Sc2RuZn (P4/mmm) by DFT-r2SCAN => average Bader volume per Sc atom 11.0 Å3, average Bader volume per Ru atom 24.9 Å3, average Bader volume per Zn atom 22.9 Å3
Y3SbS6 (Cmc21) by r²SCAN shifted to the HSE06 gap => calculated absorption onset relative to the band gap 0.35 eV, photon energy hν at the 10 per micron onset of direct absorption 2.11 eV, maximum theoretical PV efficiency for a 0.5-micrometer-thick absorber (direct absorption only) 19.4 %
Na3GdBr3Cl3 (R3) by r²SCAN+rVV10 => calculated Eg (direct) 3.59 eV
Ca2LaSe3 (P-3m1) by r²SCAN+rVV10 => mean atomic volume 26.5 A^3/atom